DFT results

Formula & Symmetry & experiment & Theory & Result \\
\hline
InGaBi & P21/m & - & r2SCAN+rVV10 & E_f 0.07 eV/atom \\
Y2HfCu4Ge4 & Immm & - & DFT-r2SCAN & unscreened Drude plasma frequency ħω_p 3.42 eV; minimum unscreened plasma energy over polarizations 2.60 eV; energy of the lowest plasmon mode 16.08 eV; total solar absorptance of an opaque surface 48 %; visible light transmittance of a 10 nm film 24 %; spectral extent of optical hyperbolicity 0.00 eV \\
Tl2HgBr2Cl2 & C2/m & - & r2SCAN + spin-orbit coupling & VB spin splitting 0.00 meV; valence-band spin-splitting constant 0.00 eV Å; conduction-band spin splitting 0.00 meV; CB spin-splitting coefficient α 0.00 eV Å \\
BaPbCr2O8 & C2/m & - & DFT-r2SCAN & effective mass of holes in a direction inclined at 13° to [101] 3.3 m0; m*_h,b 11 m0; effective mass of holes in a direction inclined at 13° to [10−1] 13 m0 \\
Rb5TaTl2As4 & Pnma & - & r2SCAN+rVV10 shifted to the HSE06 gap & n_a(589 nm) 3.15; refractive index for 589 nm light polarised parallel to the b-axis 3.72; c-axis refractive index at 589 nm 3.50 \\
Y2Ni3GaGe4 & P-4m2 & - & DFT-r2SCAN & imaginary part of the interband dielectric function at 3 eV 14; imaginary part of the interband dielectric function at 5 eV 13 \\
K2PdCl4 & P4/mmm & density 2.7 g/cm³ & r2SCAN+rVV10 & rigidity modulus 10.3 GPa; Young modulus 25.7 GPa; Poisson's ratio ν 0.25; D_calc 2.76 g/cm³; bulk modulus of elasticity 17.1 GPa; universal anisotropy index A^U 0.23 \\
Y7SiSe5 & Cmcm & - & DFT-r2SCAN & N(E_F) 0.48 per eV per atom \\